We ran r2SCAN meta-GGA on rubidium selenide [Pnma] and found that its E_form is -1.25 eV atom⁻¹.

When Ca3Cu12MgO16 [Fm-3] is calculated with HSE06 hybrid DFT, the E_form is -1.23 eV atom⁻¹.